Computed values

r2SCAN+rVV10 run on CaSn2Te3 (P-3m1, trigonal) finished: K/μ = 1.61, longitudinal wave velocity = 3.79 km/s, transverse elastic wave velocity v_t = 2.21 km/s, average elastic wave velocity v_m = 2.45 km/s, T_D = 229 K, glass limit of κ_lat = 0.45 W m⁻¹ K⁻¹
r2SCAN+rVV10 run on Rb2AuH (Cmcm) finished: K/μ = 1.88, longitudinal wave velocity = 2.32 km/s, transverse elastic wave velocity v_t = 1.29 km/s, average elastic wave velocity v_m = 1.44 km/s, T_D = 135 K, glass limit of κ_lat = 0.27 W m⁻¹ K⁻¹